Simulation summary

With DFT (r2SCAN), we obtain for Bi₂Pd₂Pt in R3̄m an unscreened Drude plasma frequency ħω_p of 6.07 eV, a minimum Drude plasma frequency over polarization directions of 5.42 eV, a lowest-energy plasmon of 11.18 eV, a plasmonic quality factor −ε_1/ε_2 at 633 nm of 0.65, an α_s (opaque sample) of 31 % and a light transmittance τ_v of a 10 nm layer of 25 %.
Calculations on SrMg3Ag9 in C2/m with DFT (r2SCAN) yield an unscreened Drude plasma frequency ħω_p of 5.70 eV, a minimum Drude plasma frequency over polarization directions of 5.47 eV, a lowest-energy plasmon of 7.74 eV, a plasmonic quality factor −ε_1/ε_2 at 633 nm of 2.6, an α_s (opaque sample) of 16 % and a light transmittance τ_v of a 10 nm layer of 38 %.